First-principles data

Crystal; System; Functional; Mean length of its O-Zn bonds to the surface (before the kick) [Å]; Bader charge of the kicked O (before the kick) [e]; Mean Bader charge of the Zn bonded to it (before the kick) [e]
bare wurtzite ZnO(10-10); recoil ejection of O from the surface, kick along the outward normal to the O atom, which has 3 O-Zn bonds to the surface and is outermost, 1.34 nm² cell at 0 K; DFT-r2SCAN; 1.89; -1.22; 1.25